Crystal  Case  Theory  Remark  Thermodynamic transition level ε(+6/+4) relative to the valence band maximum of amorphous In3GaZn2O8 [eV]
defect complex of an oxygen vacancy and an added sulfur atom near the a-HfO2/a-In3GaZn2O8 heterointerface  0.5 Å from interface 1 on the amorphous In3GaZn2O8 side  HSE06  one site in one model; a metastable level; the glass itself may hold the carrier; includes a wider rearrangement of the stack; this method missed its lab check  1.94